Calculated properties

crystal & system & functional & remark & isotropic HFCC of ⁶⁷Zn [MHz] & ⁶⁷Zn hyperfine principal value (smallest in magnitude) [MHz] & ⁶⁷Zn hyperfine coupling Ayy (intermediate-magnitude principal value) [MHz] & largest-magnitude ⁶⁷Zn A-tensor principal component [MHz] \\
\hline
amorphous GaZnO_x (Ga/Zn = 1/1) & Zn atom (neighbours O at 1.93, 1.94 and 1.97 Å; nearest metal Ga at 3.09 Å; 1.9 Å from the defect) at an O vacancy (charge +1; the missing O was bonded to 2 Ga and 1 Zn; nearest metals Ga at 1.9 Å, Zn at 1.9 Å, Ga at 2.5 Å, Zn at 3.0 Å and Ga at 3.4 Å) & LAK on r2SCAN geometries & not checked against measurements; a learned potential made the glass; the isotropic part lacks core polarization; this form is never the stable one in HSE06 & 91.0 & 82.0 & 85.0 & 107 \\
low-density amorphous InGaZnO4 (5.24 g/cm³) & Zn atom (neighbours O at 1.97, 1.98, 2.04 and 2.11 Å; H at 1.69 Å; nearest metal Zn at 2.93 Å; 1.69 Å from the defect) at interstitial H (charge 0; as H on metal; nearest metals Zn at 1.7 Å, In at 2.2 Å, Zn at 2.5 Å, Ga at 2.8 Å and In at 3.1 Å) & r²SCAN & a learned potential made the glass; the structure isn't a minimum in HSE06; the isotropic part lacks core polarization; this form is never the stable one in HSE06 & -58.6 & -37.9 & -60.2 & -77.8 \\
amorphous GaZnO_x (Ga/Zn = 1/2) & Zn atom (neighbours O at 1.90, 1.92 and 1.93 Å; nearest metal Zn at 2.94 Å; 2.36 Å from the defect) at an O vacancy (charge +1; the missing O was bonded to 4 Zn; nearest metals Zn at 1.8 Å, Zn at 2.4 Å, Zn at 2.5 Å, Zn at 2.5 Å and Ga at 3.2 Å) & r²SCAN & not checked against measurements; a learned potential made the glass; the isotropic part lacks core polarization; this form is never the stable one in HSE06 & 29.2 & 23.0 & 25.8 & 38.9 \\
amorphous mixed oxide of indium, gallium and zinc in the atomic proportions 1:3:6 & Zn atom (neighbours O at 1.88, 1.92 and 2.03 Å; H at 1.72 Å; nearest metal Zn at 2.69 Å; 1.72 Å from the defect) at an O vacancy holding two H (charge +1; as two H on metals; the missing O was bonded to 4 Zn; nearest metals Zn at 1.8 Å, Zn at 2.1 Å, Zn at 2.5 Å, Zn at 2.8 Å and Ga at 3.4 Å) & HSE06 on r2SCAN geometries & a learned potential made the glass; the structure isn't a minimum in HSE06; the isotropic part lacks core polarization; this form is never the stable one in HSE06 & -28.4 & -19.0 & -30.1 & -36.0 \\
amorphous In-Ga-Zn oxide (In:Ga:Zn = 2:1:2) & Zn atom (neighbours O at 1.91, 1.97 and 1.99 Å; H at 1.79 Å; nearest metal In at 2.94 Å; 1.79 Å from the defect) at an O vacancy holding two H (charge +1; as two H on metals; the missing O was bonded to 3 In and 1 Zn; nearest metals In at 2.0 Å, Zn at 2.1 Å, In at 2.3 Å, In at 2.5 Å and Zn at 3.6 Å) & HSE06 on r2SCAN geometries & a learned potential made the glass; the structure isn't a minimum in HSE06; the isotropic part lacks core polarization; this form is never the stable one in HSE06 & 1.1 & 0.0 & -0.9 & 4.2 \\
amorphous GaZnO_x (Ga/Zn = 1/5) & Zn atom (neighbours O at 1.81, 1.86 and 2.03 Å; nearest metal Zn at 2.76 Å; 4.17 Å from the defect) at an O vacancy (charge +1; the missing O was bonded to 4 Zn; nearest metals Zn at 1.8 Å, Zn at 1.9 Å, Zn at 2.0 Å, Zn at 2.4 Å and Zn at 3.1 Å) & LAK on r2SCAN geometries & not checked against measurements; a learned potential made the glass; the isotropic part lacks core polarization; this form is never the stable one in HSE06 & 20.9 & 20.4 & 20.6 & 21.5 \\